Compound & Space group & Method & E$_f$ [eV per atom] & lab value \\
\hline
LuYBr$_6$ & R$\bar{3}$ & r²SCAN+rVV10 & -2.06 & - \\
MgMnTi$_2$O$_6$ & R3 & r²SCAN+U & -3.04 & - \\
Rb$_2$Sr(O$_2$)$_2$ & Fddd & r2SCAN & -1.55 & - \\
C2NS2Cl3 & P-1 & r²SCAN+D4 & 0.01 & - \\
hexagonal dilithium peroxide & - & PBE & -1.41 & formation enthalpy = -151.7 kcal/mol for Li2O2 (298 K) \\
Y$_3$BiS$_6$ & Pm & r²SCAN+D4 & -1.89 & - \\
V$_4$Os$_2$BeSi & C2 & r2SCAN & -0.45 & - \\
RbLuS$_2$ & R$\bar{3}$m & r2SCAN & -2.10 & - \\